The point defect N<sub>O</sub> in BaGa<sub>2</sub>Si<sub>2</sub>O<sub>8</sub> (space group C2/c) (site 8f at 0.14 0.12 0.73) was studied in r²SCAN with HSE06 band edges, where its unpaired electron count at charge +1 equals 2, its unpaired electron count at charge 0 equals 1 and its unpaired electron count at charge -1 equals 0.00.